DFT results

Crystal  Symmetry  System  measured  Functional  Remark  Result
TiVC$_2$ (titanium vanadium carbide)  No. 166  -  -  DFT (r2SCAN)  -  net magnetic moment 0.00 μB per atom
TlAsS$_2$  No. 9  -  TlAsS2 (lorandite, P21/c): band gap 1.8 eV  hybrid DFT (HSE06)  -  calculated least direct gap 2.28 eV; calculated band gap with spin-orbit coupling 1.46 eV
CaGe$_3$Se$_4$  No. 146  -  -  B3LYP  without LO-TO splitting  highest zone-center phonon frequency 194 cm⁻¹
Pb2AlTaO6  Fm-3m  -  -  hybrid DFT (HSE06)  -  formation energy -2.23 eV per atom
PbSn$_5$O$_{12}$ (lead tin oxide)  No. 65  wavelength: 380, thickness: 2000, diameter: 50, bias: 3, gap: HSE06, bands: semilocal  -  HSE06, with r2SCAN's spin-orbit correction  -  calculated band gap in the photodiode 2.25 eV
Na2Si2O5  P21/c  -  -  DFT (r2SCAN)  without LO-TO splitting  highest zone-center phonon frequency 1143 cm⁻¹
tetragonal CeC2  I4/mmm  -  -  DFT (r2SCAN)  -  bulk modulus 82 GPa
Ba$_2$Nb$_5$V$_3$O$_{12}$ (barium niobium vanadium oxide)  No. 65  -  -  DFT (r2SCAN)  -  spin polarisation of the current, negative for the minority spin 0.00 %; lowest plasma frequency of any direction 2.31 eV; highest plasma frequency of any direction 2.96 eV; resistivity times mean free path 28.8 10⁻¹⁶ Ω m²; resistivity times mean free path, along the best axis 26.2 10⁻¹⁶ Ω m²; resistivity times mean free path, along the worst axis 35.5 10⁻¹⁶ Ω m²